With LAK on r²SCAN geometries, we obtain for an O atom (bonded to 1 In, 1 Ga and 2 Zn; 3.95 Å from the defect) at an O vacancy (charge +2; the missing O was bonded to 2 In, 1 Ga and 1 Zn; nearest metals Zn at 2.0 Å, In at 2.4 Å, Ga at 2.6 Å, In at 2.8 Å and Zn at 3.2 Å) in amorphous InGaZnO4 quenched at 3 K/ps (remark: such values missed their lab check; a learned potential made the glass) a nuclear quadrupole coupling constant C_Q of ¹⁷O of -2.54 MHz.